According to TASK, BaBi2O4 in Fd-3m (remark: doubtful) has a hole eff. mass (directional harmonic avg.) of 3.942 m0.
At the r²SCAN level, LaMnTiSn2 in I-4m2, No. 119 (remark: doubtful) shows a heat of formation of -0.50 eV per atom.
According to HSE06, InMoIr2 in P4/mmm, No. 123 has a lowest optical-branch frequency at the BZ center (negative for an imaginary mode) of 102.8 cm-1.
At the PBEsol0 level, Ca2Al2O5 in Ima2, No. 46 shows a computed VBM–CBM gap of 5.94 eV.